Crystal  Symmetry  Case  Theory  Remark  Result
copper (Cu)  Fm-3m, no. 225  free-standing (110) slab, 1.77 nm thick,, 14 atomic layers, 300 K, current along [1-10], by projection on atomic spheres  r2SCAN meta-GGA  -  share of the ballistic conductance (layer 7 from the top) 7.3 %
B2H6 on a free-standing MoS2 monolayer  -  coverage 0.72 per nm², intact  ωB97M-V//r2SCAN+rVV10  not checked against measurements  adsorption energy (negative if bound) -0.27 eV
RuSi(110) (CsCl type, Ru/Si-terminated): cyclo[CH(SiI3)CHCHCHCH]* → cyclo[CH(SiI2)CHCHCHCH]* + I*  -  -  harmonic transition-state theory on r2SCAN+rVV10//rev-vdW-DF2  the same calculation in rev-vdW-DF2 missed its lab check on barriers  log10 of the forward rate constant in s⁻¹ (200 °C) 10.5; log10 of the forward rate constant in s⁻¹ (300 °C) 10.9; log10 of the forward rate constant in s⁻¹ (400 °C) 11.1; log10 of the backward rate constant in s⁻¹ (300 °C, per site at unit coverages) -7.6; log10 of the reaction probability per collision from the gas (300 °C) 0.0
RP Ca2TiO4  -  (001) film at 0% biaxial strain, space group Pbca  r2SCAN+rVV10  not checked against measurements  effective coordination number of Ti 6; largest displacement of Ti from its ideal site 0.00 Å; largest displacement of O from its ideal site 0.38 Å